compound, space group, system, theory, result
rhombohedral Y5N, R-3m, -, r2SCAN+SOC, density of states within about 0.2 eV of the Fermi energy 1.000 states/eV per atom
tetragonal NbZr2Hf2N5, I4mm, "(110)-oriented surface, film thickness 9.0 Å", HSE06 hybrid DFT, density of states within about 0.2 eV of the Fermi energy 0.189 states/eV per atom
ZrCuGa, Pnma, "(010) surface, 6.2 Å film", r2SCAN+rVV10, density of states within about 0.2 eV of the Fermi energy 0.869 states/eV per atom
orthorhombic CuPtFe, Imm2, "(110)-oriented surface, film thickness 8.6 Å", GGA-PBEsol, density of states within about 0.2 eV of the Fermi energy 0.640 states/eV per atom; spin polarisation in the vicinity of the Fermi level -46.45 %; largest local spin magnetic moment μ_spin 3.002 μB